Calculated properties

r2SCAN run on 2H-WSe2, Nb substitutional on W complexed with a P substitutional on Se, 2H, expt. lattice, 0 charge state finished: Se Bader charge (mean of 2 atoms, 4.2 Å from defect centre) = -0.54 e, W Bader charge (mean of 2 atoms, 4.2 Å from defect centre) = 1.07 e, Bader atomic charge at a single Se site (distance to defect centre: 4.8 Å) = -0.55 e
r2SCAN run on Se1 Zn1, Li substitutional on Zn complexed with a Li substitutional on Zn, in the q = 0 charge state finished: Bader atomic charge at a single Se site (distance to defect centre: 2.2 Å) = -0.53 e, Se Bader charge (mean of 2 atoms, 3.0 Å from defect centre) = -0.93 e, Se Bader charge (mean of 2 atoms, 3.2 Å from defect centre) = -0.94 e, Zn Bader charge (mean of 2 atoms, 3.3 Å from defect centre) = 0.80 e, Bader atomic charge at a single Se site (distance to defect centre: 3.8 Å) = -0.50 e, Bader atomic charge at a single Se site (distance to defect centre: 4.3 Å) = -0.92 e